DFT results

| formula | space group | theory | permittivity at 633 nm (ε1) | permittivity at 633 nm (ε2) |
|---|---|---|---|---|
| rhombohedral SrCaPtAl | R3m | r²SCAN+rVV10 | -6.9 | 7.3 |
| hexagonal Mg3CuGa3Ge2 | P-62m | r2SCAN | -6.1 | 48 |
| orthorhombic MoRuSi | Pnma | r2SCAN | 6.1 | 37 |
| trigonal CaYRh2As2 | P-3m1 | r2SCAN | -0.26 | 7.5 |
| MnPd3 | Fm-3m | r2SCAN | -4.9 | 25 |
| orthorhombic CuPdPtSe4 | Imma | r2SCAN | 5.2 | 18 |
| tetragonal Y3Pd5Cu2 | P4/mbm | r2SCAN | -5.8 | 16 |
| SrPdGaSi2 | I-4m2 | r2SCAN | 5.0 | 17 |
| trigonal Ag5Pb2O6 | P-31m | r2SCAN | 7.6 | 2.9 |
| orthorhombic Ca3MgAu6Ge4 | Imm2 | r2SCAN | 4.5 | 19 |
| orthorhombic Ca3Mg4Pt4 | Immm | r2SCAN | -8.2 | 15 |
| Ni8PdS8 | Fm-3m | r2SCAN | 0.38 | 14 |
| Mg8CuZn2 | C2/m | r2SCAN | -30 | 21 |
| Mg3InSe4 | P-43m | r²SCAN+rVV10 | 4.2 | 1.1 |
| monoclinic BiScS2 | C2/c | r²SCAN+rVV10 | 11 | 7.4 |
| orthorhombic TaSn2 | Fddd | r2SCAN | 6.5 | 20 |
| orthorhombic BaMg | Imma | r2SCAN | -3.1 | 11 |
| tetragonal Mg2Pd6Au | P42/mnm | r2SCAN | -7.2 | 19 |
| cubic Mn2PdS4 | Fd-3m | r2SCAN | -0.64 | 12 |
| L10 PdZn | P4/mmm | r2SCAN | -6.6 | 8.5 |
| tetragonal Fe8Si | I4/mmm | r2SCAN | -4.3 | 20 |
| tetragonal ZnGa | P4/mmm | r2SCAN | -49 | 28 |
| Y6Te2Se | C2/m | r²SCAN+rVV10 | 0.00 | 14 |
| monoclinic ZrIn5 | Cm | r2SCAN | -14 | 38 |
| cubic Li2Pt3B | P4332 | r2SCAN | -5.9 | 18 |
| tetragonal La2PtZn3Al4 | P-4m2 | r2SCAN | -2.2 | 23 |
| hexagonal ordered Nb2Sn0.5Ge0.5B | P-6m2 | r2SCAN | 7.7 | 15 |
| tetragonal Ag8Te | I4/mmm | r2SCAN | -13 | 15 |
| Y2RhGeSi | C2/m | r2SCAN | 2.2 | 16 |
| monoclinic Ag3TeS3 | P21/m | r2SCAN | 9.9 | 7.4 |
| Mg4IrZn | I4/mcm | r2SCAN | -8.0 | 14 |
| MgCu5Au6 | Immm | r2SCAN | -11 | 5.5 |